PBEsol gives Nb2ZrYGe2 in P4mm a lowest zone-center optical phonon frequency (negative if imaginary) of 117.5 1/cm, a phonon-limited basal-plane resistivity at 300 K of 31.10 micro-ohm cm, an e-ph resistivity at 300 K (I ∥ c) of 43.41 micro-ohm cm, an electron-phonon coupling strength λ of 0.359 and an electronic mean free path ℓ at 300 K of 4.710 nm. HSE06 gives ordered Nb0.5Ta0.5Mo2 in Cmm2 a near-Fermi-level density of states (DOS, window half-width ≈ 0.2 eV) of 0.429 states/eV per atom. r²SCAN predicts that zircon VScO4 has a Hill shear modulus of 51.98 GPa, an aggregate Young's modulus Y (VRH) of 141.1 GPa, a total energy with respect to the I41/a structure of -21.35 meV/atom, a Voigt-Reuss-Hill Poisson ratio ν_VRH of 0.357 and a polycrystalline longitudinal elastic wave velocity v_l of 7.895 km s⁻¹. r2SCAN-L predicts that Au4Ti in I4/m (-0.75% [100] uniaxial strain) has an atomic volume of 17.4 Å³/atom. PBEsol predicts that Hf3Ba3Sb5P in Cm has a polycrystalline longitudinal elastic wave velocity v_l of 3.560 km s⁻¹, a transverse wave speed c_T in a polycrystalline solid of 1.943 km s⁻¹ and a Debye temperature from elastic wave velocities of 208.5 K. LDA gives Al2In2SbAs3 in P-4m2 a lowest zone-center optical phonon frequency (negative if imaginary) of 36.17 1/cm. r2SCAN+D3(BJ)-ATM predicts that RhNaS2 in P-3m1 (-1% [11-20] uniaxial strain) has a strain-induced change in total energy of 0.742 meV/atom and a uniaxial tensile stress (negative in compression) of -1.351 GPa. r²SCAN gives ordered In0.5Ga0.5P in P3m1 (at 0.5 GPa) a volumetric change of -0.649 %.